{"compound": "La₃NbBi₅", "space_group": "P6₃/mcm", "method": "PET-OMat-S (machine-learned potential)", "bulk modulus [GPa]": 53}
{"compound": "Rb4NiO4", "space_group": "C2/m", "method": "GGA-PBEsol", "bulk modulus [GPa]": 29}
{"compound": "Nb8CuNi3Al12", "space_group": "R-3m", "method": "PET-OMat-S (machine-learned potential)", "bulk modulus [GPa]": 148}
{"compound": "ZnCd₃SSe₂Te", "space_group": "Amm2", "method": "PET-OMAD-S (machine-learned potential)", "bulk modulus [GPa]": 50}
{"compound": "Mn₃Co₅", "space_group": "Pmm2", "method": "GGA-PBEsol", "remark": "doubtful", "bulk modulus [GPa]": 263}
{"compound": "BaV₂F₆", "space_group": "P3̄1m", "method": "SevenNet-l3i5 (machine-learned potential)", "remark": "not the ground state", "bulk modulus [GPa]": 62}
{"compound": "CaPdAuAg", "space_group": "I4̄m2", "method": "GGA-PBEsol", "bulk modulus [GPa]": 99}
{"compound": "GdCuO₃", "space_group": "Pnma", "method": "r2SCAN meta-GGA", "bulk modulus [GPa]": 132}
{"compound": "Ba6Au3Sb2As", "space_group": "Immm", "method": "GGA-PBEsol", "bulk modulus [GPa]": 38}
{"compound": "LiCd2GaSe3S", "space_group": "Cm", "method": "GGA-PBEsol", "bulk modulus [GPa]": 46}
{"compound": "ordered Mg₂In₂.₅Ga₀.₅", "space_group": "P4/mmm", "method": "PET-OMat-S (machine-learned potential)", "bulk modulus [GPa]": 38}
{"compound": "Nb₈Mn", "space_group": "I4/mmm", "method": "PET-OMat-S (machine-learned potential)", "bulk modulus [GPa]": 177}
{"compound": "La₃CSb", "space_group": "Pm3̄m", "method": "MACE-MPA-0 (machine-learned potential)", "bulk modulus [GPa]": 57}
{"compound": "Ca4FeMn2C5", "space_group": "C2/m", "method": "r2SCAN meta-GGA", "remark": "doubtful", "bulk modulus [GPa]": 67}
{"compound": "Ba₂Sr₄Te₅S", "space_group": "P1̄", "method": "r2SCAN meta-GGA", "bulk modulus [GPa]": 35}
{"compound": "Rb₄CdZnSn₂", "space_group": "C2/m", "method": "GGA-PBEsol", "bulk modulus [GPa]": 14}
{"compound": "Pt₃Ag₂", "space_group": "I4/mmm", "method": "EAM (force field)", "bulk modulus [GPa]": 154}
{"compound": "Rb3Li3ZnCd2S6", "space_group": "F222", "method": "PET-MAD-S 1.6 (machine-learned potential)", "bulk modulus [GPa]": 28}
{"compound": "Ta₆Mo₂W₃Co", "space_group": "Immm", "method": "EAM (force field)", "bulk modulus [GPa]": 208}
{"compound": "Cd₂ZnS₂Te", "space_group": "P3m1", "method": "GGA-PBEsol", "bulk modulus [GPa]": 57}
{"compound": "BaCaPtAl", "space_group": "R3m", "method": "PET-MAD-S 1.6 (machine-learned potential)", "bulk modulus [GPa]": 33}
{"compound": "CuNiV₂O₇", "space_group": "Cc", "method": "r2SCAN meta-GGA", "bulk modulus [GPa]": 94}
{"compound": "ordered ZrS₁.₅Se₀.₅", "space_group": "C2/m", "method": "rVV10", "bulk modulus [GPa]": 35}
{"compound": "uranium dinitride", "space_group": "Fm3̄m", "method": "GGA-PBEsol", "bulk modulus [GPa]": 275}
{"compound": "LaBiO₃", "space_group": "P2₁/c", "method": "GGA-PBEsol", "bulk modulus [GPa]": 62}
{"compound": "Nb₆C₅N", "space_group": "P3̄1m", "method": "GGA-PBEsol", "bulk modulus [GPa]": 319}
{"compound": "V₃Mn₂ReCo₃Pt₃", "space_group": "P1̄", "method": "GGA-PBEsol", "remark": "doubtful", "bulk modulus [GPa]": 249}
{"compound": "Ba4MgCd3", "space_group": "Im-3m", "method": "GGA-PBEsol", "bulk modulus [GPa]": 22}
{"compound": "RhZnSn", "space_group": "F4̄3m", "method": "PET-OMAD-S (machine-learned potential)", "bulk modulus [GPa]": 110}
{"compound": "Co₈CN₃", "space_group": "C2/m", "method": "PET-OMat-S (machine-learned potential)", "bulk modulus [GPa]": 254}
{"compound": "Sc₆ZnTe₂", "space_group": "P6̄2m", "method": "GGA-PBEsol", "bulk modulus [GPa]": 77}
{"compound": "ScZr8", "space_group": "I4/mmm", "method": "MACE-MPA-0 (machine-learned potential)", "bulk modulus [GPa]": 78}